Zr4CdC2As (P-6m2) by SevenNet-0 (machine-learned potential) → average volume per atom 17.7 A^3/atom
Ta3B2 (P4/mbm), +1.5% uniaxial strain along [100] by HSE06 → density of states within about 0.2 eV of the Fermi energy 0.207 states/eV per atom
Ir3RuO8 (Immm), +3% uniaxial strain along [100] by r2SCAN (remark: doubtful) → strain energy 15.26 meV per atom
Ti4Se3Te5, two-dimensional structure by r2SCAN → mean NN distance 2.638 Å, thickness t measured between outermost atomic centres 3.542 Å, unit cell dimension a 3.701 Å, unit cell dimension b 12.87 Å, ⟨d⟩ from the Ti site to its 6 NNs 2.695 Å
Zr2TiPt4Si4 (Immm), +2.4% uniaxial strain along [010] by MACE-MPA-0 (machine-learned potential) → strain energy 5.793 meV per atom, axial stress under uniaxial loading (tensile positive) 4.613 GPa
TiMo3 (R-3m), -3% biaxial strain in the (11-20) plane by optB88-vdW → calculated VBM–CBM gap 0.00 eV
LiPS (P21/m) by rev-vdW-DF2 → mass per unit volume 2.090 g cm⁻³, mean NN distance 2.206 Å, unit cell dimension a 4.385 Å, unit cell dimension b 3.698 Å, unit-cell parameter c 6.885 Å, lattice angle β of the conventional cell 94.91 °
Ba4PTe2Br (I4/mmm) by PBEsol → K_0 31 GPa